Computed values

We ran PBEsol ΔSCF on r²SCAN+rVV10 geometries on a surface Zn atom (bonded to 4 O; 2.6 Å below the adsorbate-free surface's top heavy atom) beside intact adsorbed ZrCl4 on am-InGaZnO4 with a surface OH concentration of 6.9 per nm² (surface coverage 0.86 nm⁻²) (remark: its lab check passed, but had no case like this; one small patch, and a learned potential made the glass; the surface is metastable, as it has a lower form; its calibration, in a metal, may not carry over; a bond of the surface opens) and found that its core-level Zn 2p3/2 binding energy (from the vacuum level of the adsorbate-free surface, calibrated to one measured line) is 1025.64 eV.
We ran r²SCAN ΔSCF on r²SCAN+rVV10 geometries on a surface Zn atom (bonded to 3 O, and to O of the adsorbate; 1.4 Å below the adsorbate-free surface's top heavy atom) beside the adsorbed product of the step O-H* + MoO2Cl2 → O-MoO2Cl* + HCl on hydroxyl-covered wurtzite-type ZnO(0001) bearing 5.6 bridge-bonded OH groups per square nanometer (surface coverage 0.92 nm⁻²) (remark: its lab check passed, but had no case like this; the slab has an unscreened polarization field; the slab's own field lowers the top's lines by roughly 0.2 eV against the substrate's; its calibration, in a metal, may not carry over; the product may have lower forms) and found that its core-level Zn 2p3/2 binding energy (from the vacuum level of the adsorbate-free surface, calibrated to one measured line) is 1024.35 eV.